DFT results

Ce-doped polar orthorhombic Hf₀.₅Zr₀.₅O₂ (Pca2₁) with Ce on 25% of cation sites (unstressed, disorder represented by a single Hf₁₂Zr₁₂Ce₈O₆₄ quasirandom cell) was studied in HSE06 on r2SCAN+rVV10 geometries (remark: not checked against measurements), where its calculated band gap Eg (counting any defect levels) equals 3.75 eV.
Within rev-vdW-DF2//r2SCAN+rVV10, the reaction [CHO2]* + Mo(CO)6 → [CHO2]Mo(CO)5* + CO at a full inhibitor layer of HCOOH (bound by HCOOH → CHO2* + ½ H2; 7.2 per nm²), less one molecule per cell, on Mo (110), bare (1.54 nm² surface unit cell) (remark: not checked against measurements) is found to have a transition-state energy relative to the separated reactants of 1.03 eV, an Ea from the adsorbed state of 1.69 eV, a reaction energy to the adsorbed products, relative to the separated reactants of -0.50 eV and a reaction energy including product desorption, relative to the separated reactants of 1.12 eV.